{"compound": "ordered Na0.5Li0.5InTe2", "space_group": "I-4, #82", "method": "r2SCAN+rVV10", "abs(C_Q) for Li [MHz]": 0.067, "highest pure quadrupole resonance frequency of lithium [MHz]": 0.034, "electric field gradient V_zz at Te [×10²¹ V/m²]": -37.9, "η of the EFG at Te": 0.69}
{"compound": "Bi2Ca2O5", "space_group": "P21/c, #14", "method": "r²SCAN", "abs(C_Q) for Bi [MHz]": 616, "highest pure quadrupole resonance frequency of bismuth [MHz]": 100}
{"compound": "CsPbMoF6", "space_group": "Imma", "method": "r2SCAN+U", "molybdenum site moment [μB]": 1.72}
{"compound": "MnAcCsSe3", "space_group": "Cmcm, #63", "method": "r2SCAN+rVV10", "m_h* along a [m_0]": 1.7, "c-axis hole effective mass [m_0]": 3.5, "m*_h,b [m_0]": 6.0}